Calculated properties

Crystal	Space group	Case	Functional	Result
Pb2Sn2SSe3	Pmm2	+0.75% uniaxial strain along [010]	r2SCAN+SOC	calculated band-gap energy 0.00 eV
Sn4ZnTe5	I4	-	MVS	electronic density of states near the Fermi level (within about 0.2 eV) 0.100 states/eV per atom
tetragonal BaPdSi3	I4mm	-	WC	mean atomic volume 19.5 Å³ per atom
rhombohedral ordered MgS0.5Se0.5	R-3m	-0.5% biaxial strain parallel to (0001)	evGW0@r2SCAN	calculated band-gap energy 3.60 eV
rhombohedral Ge2Se3	R-3	-	r2SCAN+rVV10	crystallographic density Dx 5.506 g/cm³; average nearest-neighbor distance 2.551 angstrom; unit-cell edge length a 6.482 angstrom; avg. NN distance at the Se site (3 neighbors) 2.583 angstrom
triclinic ZnAlGaSe2STe	P1	-	HSE06 hybrid DFT	frequency of the lowest Γ-point optical mode (negative values denote imaginary frequencies) 76.24 1/cm
trigonal ZnCd2Hg3Te6	P3m1	-	r2SCAN+rVV10+SOC	mean atomic volume 33.4 Å³ per atom
trigonal TaPt2S3Se3	P3m1	uniaxial strain ∥ [1-100]: -1.6%	optB86b-vdW	calculated band-gap energy 0.00 eV